Simulation summary

Ba-Mg-Au-Ag compound BaMg<sub>2</sub>AuAg (I4mm, no. 107)
functional: hybrid DFT (HSE06)
density of states N(E) averaged over approximately E<sub>F</sub> ± 0.4 eV: 0.451 states/eV per atom

rubidium uranium gold selenide RbUAuSe<sub>3</sub> (Cmcm, no. 63)
functional: DFT-LDA
density of states N(E) averaged over approximately E<sub>F</sub> ± 0.4 eV: 1.100 states/eV per atom
spin polarisation near the Fermi level: 98.45 %
largest local spin magnetic moment μ<sub>spin</sub>: 1.903 μ_B

PdAgTl2Cl6 (Fm-3m), Zn substituting for Tl, 1 in 8
functional: DFT (PBEsol)
remark: doubtful
density of states N(E) averaged over approximately E<sub>F</sub> ± 0.4 eV: 0.301 states/eV per atom

Cu3Au-type Ir<sub>3</sub>Nb, Ag-for-Nb substitution (Ag<sub>Nb</sub>), 12.5% Ag-doped
functional: DFT (r2SCAN)
density of states N(E) averaged over approximately E<sub>F</sub> ± 0.4 eV: 0.549 states/eV per atom

niobium molybdenum aluminum carbide NbMo<sub>3</sub>Al<sub>2</sub>C<sub>2</sub> (P3m1, no. 156), neutral vacant C site (Va<sub>C</sub>) (next to 6 Mo), 32-atom supercell
functional: WC
density of states N(E) averaged over approximately E<sub>F</sub> ± 0.4 eV: 0.472 states/eV per atom

ZrTi3CrC5 (R3m), neutral Zr-on-Cr antisite, 40-atom cell
functional: DFT (r2SCAN)
density of states N(E) averaged over approximately E<sub>F</sub> ± 0.4 eV: 0.228 states/eV per atom
spin polarisation near the Fermi level: 35.24 %
net spin magnetic moment per cell: 4.672 μ_B
largest local spin magnetic moment μ<sub>spin</sub>: 1.827 μ_B

MnFeCo2 (P4/mmm), Zn substituting for Fe, 1 in 8
functional: DFT (PBEsol)
density of states N(E) averaged over approximately E<sub>F</sub> ± 0.4 eV: 0.693 states/eV per atom
spin polarisation near the Fermi level: 38.02 %
net spin magnetic moment per cell: 65.43 μ_B
largest local spin magnetic moment μ<sub>spin</sub>: 2.792 μ_B

CsCl-type RuSi (Pm-3m, no. 221), Pb-for-Ru substitution (Pb<sub>Ru</sub>), 12.5% Pb-doped
functional: r2SCAN+SOC
density of states N(E) averaged over approximately E<sub>F</sub> ± 0.4 eV: 0.584 states/eV per atom

TiV5Sn2 (P-4m2)
functional: rMS-RPBEl
density of states N(E) averaged over approximately E<sub>F</sub> ± 0.4 eV: 1.333 states/eV per atom

La-Sc-Rh compound LaSc<sub>5</sub>Rh<sub>4</sub> (P4/mmm, no. 123), neutral vacant Rh site (Va<sub>Rh</sub>) (site 1 of 2), 40-atom supercell
functional: DFT (PBEsol)
density of states N(E) averaged over approximately E<sub>F</sub> ± 0.4 eV: 0.714 states/eV per atom

Hf2Nb2TiC5 (R3m), neutral Hf vacancy (site 1 of 2), 40-atom cell
functional: r2SCAN+SOC
density of states N(E) averaged over approximately E<sub>F</sub> ± 0.4 eV: 0.234 states/eV per atom

titanium telluride Ti<sub>3</sub>Te<sub>5</sub> (P-1, no. 2)
functional: DFT (r2SCAN)
density of states N(E) averaged over approximately E<sub>F</sub> ± 0.4 eV: 0.676 states/eV per atom

Ru-Co-Ni-Al compound Ru<sub>2</sub>CoNi<sub>3</sub>Al<sub>6</sub> (P4mm, no. 99), neutral Al on the Ni site (Al<sub>Ni</sub>) (next to 8 Al, 5 Ni and 1 Ru), 48-atom supercell
functional: DFT (r2SCAN)
density of states N(E) averaged over approximately E<sub>F</sub> ± 0.4 eV: 0.405 states/eV per atom

Ba-Mg-Au-Ga compound BaMgAu<sub>2</sub>Ga (I-4m2, no. 119), neutral vacant Au site (Va<sub>Au</sub>), 25-atom supercell
functional: DFT (r2SCAN)
density of states N(E) averaged over approximately E<sub>F</sub> ± 0.4 eV: 0.515 states/eV per atom

iridium tungsten oxide IrWO<sub>5</sub> (Amm2, no. 38), F-for-O substitution (F<sub>O</sub>) (next to 2 Ir and 1 W), site fraction 1/20
functional: vdW-DF2
density of states N(E) averaged over approximately E<sub>F</sub> ± 0.4 eV: 0.334 states/eV per atom

Fe-Co-Pt-Ni compound Fe<sub>6</sub>Co<sub>3</sub>Pt<sub>2</sub>Ni (P4mm, no. 99), Ir-for-Co substitution (Ir<sub>Co</sub>) (14-fold site), 8.33% Ir-doped
functional: DFT (PBEsol)
density of states N(E) averaged over approximately E<sub>F</sub> ± 0.4 eV: 0.931 states/eV per atom
spin polarisation near the Fermi level: -52.26 %
net spin magnetic moment per cell: 90.64 μ_B
largest local spin magnetic moment μ<sub>spin</sub>: 2.955 μ_B

Ti-In compound Ti<sub>5</sub>In<sub>3</sub> (P6<sub>3</sub>/mcm, no. 193)
functional: rMS-RPBEl
density of states N(E) averaged over approximately E<sub>F</sub> ± 0.4 eV: 1.121 states/eV per atom

NbMoSeTe3 (P3m1), neutral Mo-on-Se antisite, 24-atom cell
functional: DFT (r2SCAN)
density of states N(E) averaged over approximately E<sub>F</sub> ± 0.4 eV: 0.220 states/eV per atom
net spin magnetic moment per cell: 0.000 μ_B
largest local spin magnetic moment μ<sub>spin</sub>: 0.000 μ_B

Ti2Sn (P63/mmc), Bi substituting for Sn, 1 in 12
functional: DFT-LDA
remark: doubtful: the average over energy may be far from the value at the Fermi level itself, and can even change the other way
density of states N(E) averaged over approximately E<sub>F</sub> ± 0.4 eV: 1.013 states/eV per atom

lanthanum palladium boride La<sub>2</sub>Pd<sub>6</sub>B (P-3m1, no. 164)
functional: DFT (PBEsol)
density of states N(E) averaged over approximately E<sub>F</sub> ± 0.4 eV: 0.331 states/eV per atom

scandium vanadium aluminum oxide Sc<sub>2</sub>VAlO<sub>6</sub> (R3, no. 146), Sn-for-vanadium substitution (Sn<sub>V</sub>), site fraction 1/4
functional: DFT (PBEsol)
density of states N(E) averaged over approximately E<sub>F</sub> ± 0.4 eV: 0.280 states/eV per atom
spin polarisation near the Fermi level: 99.99 %
net spin magnetic moment per cell: 7 μ_B
largest local spin magnetic moment μ<sub>spin</sub>: 1.677 μ_B

ZnB2CrO6 (R-3)
functional: hybrid DFT (HSE06)
density of states N(E) averaged over approximately E<sub>F</sub> ± 0.4 eV: 0.000 states/eV per atom
largest local spin magnetic moment μ<sub>spin</sub>: 1.857 μ_B

CoGe<sub>2</sub>Ni<sub>7</sub>Si<sub>2</sub> (Pm, no. 6), Ga-for-Si substitution (Ga<sub>Si</sub>) (next to 10 Ni), site fraction 1/4
functional: TM
density of states N(E) averaged over approximately E<sub>F</sub> ± 0.4 eV: 0.489 states/eV per atom

Hf2Ti2Cr3N7 (R3m)
functional: AM05
density of states N(E) averaged over approximately E<sub>F</sub> ± 0.4 eV: 0.344 states/eV per atom
spin polarisation near the Fermi level: -14.50 %
largest local spin magnetic moment μ<sub>spin</sub>: 2.166 μ_B

C15 NbCo2 (Fd-3m)
functional: optB88-vdW
density of states N(E) averaged over approximately E<sub>F</sub> ± 0.4 eV: 1.547 states/eV per atom

tantalum tungsten carbide Ta<sub>3</sub>WC<sub>3</sub> (R3m, no. 160), neutral W self-interstitial (W<sub>i</sub>), 28-atom supercell
functional: OFR2
density of states N(E) averaged over approximately E<sub>F</sub> ± 0.4 eV: 0.389 states/eV per atom

V2RhGa (I4/mmm)
functional: DFT (r2SCAN)
density of states N(E) averaged over approximately E<sub>F</sub> ± 0.4 eV: 0.666 states/eV per atom

WMn2 (Fd-3m), Fe substituting for Mn, 1 in 16
functional: HSEsol
density of states N(E) averaged over approximately E<sub>F</sub> ± 0.4 eV: 0.750 states/eV per atom

anti-CdI2-type OTi<sub>2</sub> (P-3m1, no. 164)
functional: HSE12s
density of states N(E) averaged over approximately E<sub>F</sub> ± 0.4 eV: 0.255 states/eV per atom

hafnium niobium carbide HfNb<sub>2</sub>C<sub>3</sub> (P-3m1, no. 164)
functional: DFT-LDA
density of states N(E) averaged over approximately E<sub>F</sub> ± 0.4 eV: 0.312 states/eV per atom

MgZrGa6 (P4/mmm), neutral Ga-on-Mg antisite, 32-atom cell
functional: DFT (r2SCAN)
density of states N(E) averaged over approximately E<sub>F</sub> ± 0.4 eV: 0.346 states/eV per atom

ordered Sn<sub>1.5</sub>Si<sub>1.5</sub>C (Pmm2, no. 25)
functional: DFT (PBEsol)
density of states N(E) averaged over approximately E<sub>F</sub> ± 0.4 eV: 0.216 states/eV per atom